DFT results

compound	symmetry	functional	result
Cs3Na2Al3TiF18	R3m	r²SCAN	density ρ 3.19 g/cm3; E_coh 4.88 eV/atom
lanthanum cobalt antimonide La2CoSb3	Pnma	r2SCAN+rVV10	density ρ 6.76 g/cm3; decomposition energy (negative if stable) 160 meV/atom; E_coh 4.53 eV/atom; total density of states (TDOS) at EF 0.23 per eV per atom